Calculated properties

optB86b-vdW run on trigonal ordered K1.5Na0.5TeO3 in No. 147, ε_biax = -2.4% in the (0001) plane finished: hole effective mass m_h* harmonically averaged over directions = 2.084 m₀
optB88-vdW run on trigonal HfTe2 in No. 164 finished: atomic volume = 31.7 Å^3/atom
PBEsol run on L21 Co2FeGe finished: Fermi velocity averaged over the Fermi surface = 2.471 10⁵ m/s, maximum site-projected spin moment = 2.711 μ_B
optB86b-vdW run on hexagonal HfN in No. 194 finished: electronic density of states near the Fermi level (within about 0.2 eV) = 0.383 states/eV per atom, Fermi velocity averaged over the Fermi surface = 4.914 10⁵ m/s
PBEsol run on tetragonal Y2GaSc2N5 in No. 139, uniaxially strained by +1% along [100], zero transverse strain (remark: doubtful: the gap is so narrow that the bands may be crossed or inverted) finished: calculated VBM–CBM gap = 0.12 eV
PBE run on hcp Ag in No. 194 finished: electronic density of states near the Fermi level (within about 0.2 eV) = 0.278 states/eV per atom, Fermi velocity averaged over the Fermi surface = 13.44 10⁵ m/s
PW91 run on hexagonal CrSr3N3 in No. 176, pressurized to 10 GPa finished: electronic density of states near the Fermi level (within about 0.4 eV) = 0.316 states/eV per atom
PBEsol run on tetragonal NiRuGeSi in No. 99 finished: density = 8.740 g/cm³, ⟨d_NN⟩ = 2.478 angstrom, a = 2.933 angstrom, lattice parameter c = 5.754 angstrom, mean bond length between the Ni site and its 13 nearest neighbours = 2.640 angstrom